Q: What does r2SCAN give for CuPt2TiLa (I-4m2, #119)?
A: The average interband ε₂ between 800 and 2500 nm is 39.

Task: estimate the r2SCAN result for SnPd3La2Ge4 (P-4m2, #115).
Answer: average interband ε₂ between 800 and 2500 nm 30

Q: What does r2SCAN give for Al6CuLa (P4/mmm, #123)?
A: The average interband ε₂ between 800 and 2500 nm is 41.

Q: What does r2SCAN give for PdNbAs2 (Pnma, #62)?
A: The average interband ε₂ between 800 and 2500 nm is 36.

Task: estimate the r2SCAN result for BiRh2La (R-3m, #166).
Answer: average interband ε₂ between 800 and 2500 nm 16

Task: estimate the r2SCAN result for Ru2CoMgC (P4/mmm, #123).
Answer: average interband ε₂ between 800 and 2500 nm 38

Task: estimate the r2SCAN result for IrNi (R-3m, #166).
Answer: average interband ε₂ between 800 and 2500 nm 81

Q: What does r2SCAN give for La2Ni4GeSi3 (P-4m2)?
A: The average interband ε₂ between 800 and 2500 nm is 29.